{"compound": "rhombohedral WNb3S8", "space_group": "R3m", "method": "r2SCAN+rVV10", "mean Nb Bader volume [Å3]": 12.4, "mean W Bader volume [Å3]": 13.4, "mean S Bader volume [Å3]": 22.5}
{"compound": "monoclinic Zn2MgBa2", "space_group": "C2/c", "method": "r²SCAN", "mean Ba Bader volume [Å3]": 32.7, "mean Mg Bader volume [Å3]": 25.1, "mean Zn Bader volume [Å3]": 36.2}